First-principles data

r2SCAN+rVV10 gives Mo5 cluster adsorbed on clean alpha-MoO<sub>3</sub>(010) (lowest-energy flat-lying configuration) a closest Mo···Mo contact within the cluster of 2.42 angstrom, a minimum distance to surface O atoms of 1.91 angstrom, a Q<sub>Bader</sub> of the cluster of 5.71 e, a net Hirshfeld spin moment of the cluster of 0.4 μB and a cluster adhesion energy referenced to the unrelaxed gas-phase cluster in its supported shape (positive means bound) of 16.80 eV.
DFT (r2SCAN) gives the Al<sub>Ga</sub>–Si<sub>Ga</sub> complex in indium gallium zinc oxide (P2/m, monoclinic) (Ga and Zn ordered in rows, charge +1, C1 but nearly Cs symmetry, local vibrational mode: the 4th highest of 6) (remark: its lab check passed, but had no case like this) a harmonic vibrational frequency shift on substituting ³⁰Si for the defect's ²⁸Si of -1.3 1/cm.
DFT (r2SCAN) predicts that the C<sub>N</sub>–C<sub>Si</sub> complex in β-trisilicon tetranitride (P6<sub>3</sub>/m, hexagonal) (charge +1, C1 symmetry, local vibrational mode: the highest of 4, in a phonon gap) (remark: its lab check passed, but had no case like this; the structure may be metastable in r2SCAN) has a harmonic wavenumber ν̃ of 823 1/cm, a vibrational wavenumber in the harmonic approximation using a cell with 84 sites and a single k point of 810 1/cm, a harmonic wavenumber for ¹²C → ¹³C isotopic substitution at both C sites of the defect of 818 1/cm and an ω<sub>harm</sub> (¹⁴N → ¹⁵N at a nearby N site) of 815 1/cm.
DFT (r2SCAN) predicts that an O atom (bonded to 4 In; 2.98 Å from the defect) at an O vacancy holding one H (charge +1; as H on metal; the missing O was bonded to 1 In and 2 Ga; nearest metals Ga at 2.1 Å, In at 2.3 Å, Ga at 2.7 Å, Ga at 3.3 Å and In at 3.5 Å) in amorphous In-Ga oxide (In:Ga = 3:1) (remark: not checked against measurements; a learned potential made the glass; without the cell's charged background, about 0.2 eV higher per unit of positive charge; with the core hole its sign may differ) has a ΔE<sub>B</sub>(O 1s, initial state) with respect to the pristine-film O average of 0.10 eV and a defect-induced initial-state shift in the O 1s binding energy of the same atom of 0.19 eV.
r2SCAN + Boltzmann transport with a constant mean free path predicts that Pt<sub>13</sub>In<sub>9</sub> (C2/m, monoclinic) (crystal structure from r²SCAN, cell edges b, c, a in order of increasing length) (remark: not checked against measurements) has a three-axis average of the transverse orbital MR at a field-mean free path product of 100 T nm of 3.9 %, a three-axis average of the transverse orbital MR at a field-mean free path product of 1000 T nm of 83 %, a longitudinal orbital magnetoresistance Δρ/ρ at Bℓ = 100 T nm, averaged over three axes of 2.0 % and a longitudinal orbital magnetoresistance Δρ/ρ at Bℓ = 1000 T nm, averaged over three axes of 29 %.
r2SCAN-D4//ωB97X-D3(BJ) gives gaseous MoCl3(NMe2) (name: trichloro(dimethylamido)molybdenum) (remark: the singlet is spin-contaminated, so the true gap is probably about twice this) a triplet-to-singlet electronic energy change of 0.32 eV.
DFT (r2SCAN) predicts that H interstitial in 1:3:6 (In:Ga:Zn) amorphous In-Ga-Zn oxide (-1 charge state, OH with O bonded to Ga (1.89 Å) and Zn×2 (1.99/2.12 Å), d(H···O) = 1.87 Å to the next O) (remark: a learned potential made the glass; this method's wavenumbers just missed their lab check) has a calculated harmonic O-H stretch frequency of 3412 1/cm, an O–H bond length of 0.981 angstrom and a Q<sub>B</sub>(H) of 0.61 e.
r2SCAN + SOC predicts that TaNiTe2 (Pmna) (r2SCAN structure, axes c < b < a) (remark: without dispersion, so weakly bound layers or chains may lie too far apart) has a specific Sharvin conductance, (001) plane of 0.281 ×10¹⁵ S/m², a specific Sharvin conductance, (100) plane of 0.107 ×10¹⁵ S/m², a specific Sharvin conductance, (010) plane of 0.0782 ×10¹⁵ S/m², a specific Sharvin conductance, (110) plane of 0.102 ×10¹⁵ S/m², a specific Sharvin conductance, (101) plane of 0.238 ×10¹⁵ S/m² and a specific Sharvin conductance, (011) plane of 0.235 ×10¹⁵ S/m².
r2SCAN ΔSCF on r2SCAN+rVV10 geometries gives a surface O atom (bonded to H and Hf, and to Hf of the adsorbate; level with the adsorbate-free surface's top heavy atom; one of 2 alike) beside intact adsorbed HfCl4 on OH-terminated amorphous HfO<sub>2</sub> (6.7 OH nm⁻²) (coverage = 0.84/nm2) (remark: its lab check passed, but had no case like this; one small patch, and a learned potential made the glass) an O 1s binding energy (referenced to the vacuum level of the adsorbate-free surface, calibrated to one measured line) of 536.58 eV, an O 1s chemical shift referenced to the substrate's own O 1s line of 2.24 eV, an initial-state term of ΔE<sub>B</sub>(O 1s) relative to the substrate line of 1.07 eV and a screening component of the substrate-referenced oxygen 1s binding-energy shift of 1.17 eV.
PBE0-D3(BJ) gives gaseous GaCl3(PMe3) a R(Ga-Cl), central atom-ligand of 2.165 angstrom, a R(Ga-P), central atom-ligand of 2.375 angstrom, a q<sub>IAO</sub> of the central Ga of 0.60 e and a q<sub>Bader</sub>(Ga), central atom of 1.53 e.
optB88-vdW//rev-vdW-DF2 gives HCO adsorbed on Ir(111) precovered with 1.9 (MeCp) per nm² (1.61 nm² cell) (remark: the same calculation in rev-vdW-DF2 missed its lab check on clean surfaces) a formation energy relative to CH<sub>4</sub>(g), H<sub>2</sub>O(g) and H<sub>2</sub>(g) of 1.15 eV.
HSE06-D3(BJ)//r2SCAN+rVV10 gives the reaction [C2H5O]* + Ru(EtCp)2 → EtCp* + [C2H5O]Ru(EtCp) (Ru(EtCp)2 = bis(ethylcyclopentadienyl)ruthenium) at a full inhibitor layer of ethanol (bound by EtOH + OH* → C2H5O* + H2O; 4.1 per nm²), less one molecule per cell, on amorphous TiO2 with 4.1 OH per nm² (1.46 nm² cell) (remark: not checked against measurements; one patch of a glass that a learned potential made; the separated products may be too high) a reaction energy from the separated reactants to the separated products of 2.56 eV.